Simulation summary

Task: estimate the r²SCAN result for the (101) surface of La₃Nb₂N₆ (I4/mmm, tetragonal) (NbN-terminated, with N beneath).
Answer: specific surface energy 1.25 J/m²

Task: estimate the r²SCAN result for the (001) surface of La₂PtCu (Pmc2₁, orthorhombic) (La-terminated, with Cu beneath).
Answer: work function 2.31 eV

Q: What does r2SCAN with HSE06 band edges give for the Mg_Ga defect in Ga₂O₃ (Pbcn, orthorhombic) (remark: further charges may be stable)?
A: The no-phonon line energy for electron trapping by the defect in charge state 0 is 3.12 eV, the Franck-Condon shift d_FC for capture of an electron by a center of charge 0 is 1.37 eV, the avg. phonon energy (e⁻ capture at q = 0) is 54 meV, the S (Huang–Rhys, lower bound) for e⁻ capture at q = 0 is 25.3, the classical energy barrier to non-radiative electron capture by the defect in charge state 0 is 0.56 eV and the emission maximum assuming radiative electron capture by a center of charge 0 is 1.76 eV.

Q: What does r²SCAN give for interstitial N (Nᵢ) diffusion in AlAs (neutral, unpaired electrons: 1)?
A: The migration barrier in all three dimensions is 1.71 eV.